Calculations on Rb<sub>2</sub>ICl [Amm2] with r2SCAN+rVV10 yield a calculated band gap of 4.4 eV. Calculations on AuSb [I4/mmm] with HSEsol yield a calculated band gap of 0.0 eV.